When the bound He–vacancy pair, with the vacancy on the Al site, in TiAlN<sub>2</sub> (I4<sub>1</sub>/amd) (He in a 6N+4Al shell, one Ti atom on an Al site) is calculated with r2SCAN, the minimum He-N distance is 2.17 Å, the minimum He-Al distance is 2.81 Å and the off-centre distance of helium from the closest ideal titanium site (vacated) is 0.00 Å.